{"formula": "CH₃CH₂OH* → CH₂CH₂OH* + H* on Ru(0001) at a p-cymene precoverage of 0.6 nm⁻²", "case": "1.59 nm² cell, cymene: p-cymene", "xc": "RPBE//rev-vdW-DF2", "remark": "any barrier to entering the layer is left out", "energy of the transition state relative to the gas-phase reactant [eV]": 0.98}